DFT results

Crystal; Space group; Case; Functional; Result
Sn₂Cu₂Sr; #12; (401̄) surface plane; RPBE; "adsorption energy of H by RPBE 0.23 eV; adsorption energy of O by RPBE -0.47 eV; adsorption energy of H less that of O by RPBE 0.70 eV"
TlHf5N4; R-3m; (10-110) surface; RPBE; "adsorption energy of H by RPBE -0.49 eV; adsorption energy of OH by RPBE -1.642 eV; adsorption energy of H less that of OH by RPBE 1.15 eV"